Calculations on BeS₂Zn (No. 8) with hybrid DFT (HSE06) yield a separation of the closest pair of atoms of 2.092 Å.
With MACE-MPA-0 (machine-learned potential), we obtain for Rb5CuO2Te (P4/mmm) a mean atomic volume of 33 A^3/atom.
Calculations on CuIn₄Pd (No. 97) with r2SCAN+SOC (remark: doubtful: it includes the strain energy of another functional's geometry) yield a formation energy from the elements of -0.2 eV per atom.
Calculations on AgCu₃In (No. 2) with SG4 yield an electronic density of states near the Fermi level (within about 0.4 eV) of 0.304 states/eV per atom.